| Compound | Symmetry | Case | Theory | Remark | Result |
|---|---|---|---|---|---|
| Mn₂Si | P6₃/mmc | (101̄3) face | r2SCAN | perhaps lowered by a distortion | surface energy σ 1.68 J/m2 |
| Al₅Ni₂Ba | Immm | - | r2SCAN | - | cell volume per atom 18.3 A^3/atom |
| Rh₃Zr₂Hf | Immm | (112) face | r2SCAN+rVV10 | - | vacuum work function 4.19 eV |
| Ga₂MgSiN₄ | Pmn2₁ | - | HSE06 | - | calculated band gap 4.50 eV |